Crystal, Symmetry, System, Functional, Result, observed
W2NiB2, Immm, "S substituting for B, 1 in 14", hybrid DFT (HSE06), density of states within about 0.4 eV of the Fermi level 0.249 states/eV per atom, -
cubic Sc2IrCo, No. 225, "neutral v_Sc center, 32 atoms/cell", DFT-PBEsol, density of states within about 0.4 eV of the Fermi level 0.510 states/eV per atom; largest spin moment on one atom 0.000 μB, -
hexagonal MgLaAg2, No. 194, "In_Ag center, 1 in every 16 substituted", WC, density of states within about 0.4 eV of the Fermi level 0.697 states/eV per atom, -
tetragonal ZnGa3Al12, No. 123, -, DFT (r2SCAN), density of states within about 0.4 eV of the Fermi level 0.338 states/eV per atom, -
FePt2Ni8, C2/m, -, DFT (r2SCAN), density of states within about 0.4 eV of the Fermi level 0.899 states/eV per atom; spin polarisation near the Fermi level -64.91 %; largest spin moment on one atom 3.202 μB, -
tetragonal MgAu14Cu, No. 123, "Zn_Au center (site 4 of 5), 1 in every 28 substituted", DFT (r2SCAN), density of states within about 0.4 eV of the Fermi level 0.284 states/eV per atom, -
gamma′-Ni3Al, -, "Re_Ni center, 1 in every 24 substituted", hybrid DFT (HSE06), density of states within about 0.4 eV of the Fermi level 0.253 states/eV per atom; spin polarisation near the Fermi level -7.39 %; net spin moment of the cell 11.14 μB; largest spin moment on one atom 0.892 μB, -
tetragonal Ba3Mg4Zn4, No. 121, -, mBEEF, density of states within about 0.4 eV of the Fermi level 0.800 states/eV per atom, -
YRu2Zn2C, P4/mmm, -, OFR2, density of states within about 0.4 eV of the Fermi level 0.474 states/eV per atom, -
Zr4CoNi, I422, "neutral Zr vacancy, 24-atom cell", N12, density of states within about 0.4 eV of the Fermi level 1.245 states/eV per atom, -
orthorhombic LaPdZn, No. 62, -, hybrid DFT (HSE06), density of states within about 0.4 eV of the Fermi level 0.510 states/eV per atom, -
Hf2TaMoSi2, Pmc21, "neutral Mo-on-Hf antisite (9-fold site), 24-atom cell", MS-B86bl, density of states within about 0.4 eV of the Fermi level 0.372 states/eV per atom, -
triclinic LaPdZn11, No. 2, -, DFT (r2SCAN), density of states within about 0.4 eV of the Fermi level 0.317 states/eV per atom, -
La2Ni4P3, I-4m2, "neutral La vacancy, 36-atom cell", hybrid DFT (HSE06), density of states within about 0.4 eV of the Fermi level 0.270 states/eV per atom, -
L10 CoPt, P4/mmm, "Pd substituting for Pt, 1 in 16", r2SCAN-L, density of states within about 0.4 eV of the Fermi level 1.008 states/eV per atom; spin polarisation near the Fermi level -61.05 %; net spin moment of the cell 36.47 μB; largest spin moment on one atom 1.934 μB, -
orthorhombic LaScNi10, No. 47, "neutral La_Ni center (site 1 of 5), 24 atoms/cell", hybrid DFT (HSE06), density of states within about 0.4 eV of the Fermi level 0.326 states/eV per atom; spin polarisation near the Fermi level -4.64 %; net spin moment of the cell 5.914 μB; largest spin moment on one atom 0.765 μB, -
Mg14GaSn, Amm2, "neutral Mg interstitial, 32-atom cell", DFT (r2SCAN), density of states within about 0.4 eV of the Fermi level 0.372 states/eV per atom, -
Ta9Pd26Si, I4/mmm, -, r2SCAN+SOC, density of states within about 0.4 eV of the Fermi level 0.377 states/eV per atom, -
TbCuSi, P63/mmc, -, optPBE-vdW, density of states within about 0.4 eV of the Fermi level 1.830 states/eV per atom; spin polarisation near the Fermi level -77.77 %; largest spin moment on one atom 5.735 μB, "ordered moment 8.7 μB (Ni2In type, for Tb)"
tetragonal La2Au3, No. 139, "Pt_Au center (next to 6 Au and 8 La), 1 in every 15 substituted", N12, density of states within about 0.4 eV of the Fermi level 0.724 states/eV per atom, -
tetragonal Sc8SnSb5, No. 82, "neutral Ar_i center, 28 atoms/cell", optPBE-vdW, density of states within about 0.4 eV of the Fermi level 0.870 states/eV per atom, -
monoclinic Ge3C4, No. 8, "Ga_Ge center (site 4 of 6), 1 in every 18 substituted", vdW-DF3-opt2, density of states within about 0.4 eV of the Fermi level 0.179 states/eV per atom, -
monoclinic W3ReS2Se6, No. 6, "Ta_W center (site 2 of 3), 1 in every 6 substituted", EV93, density of states within about 0.4 eV of the Fermi level 0.287 states/eV per atom, -
YAu8Al4, C2/m, "neutral C interstitial, 26-atom cell", MS1, density of states within about 0.4 eV of the Fermi level 0.300 states/eV per atom, -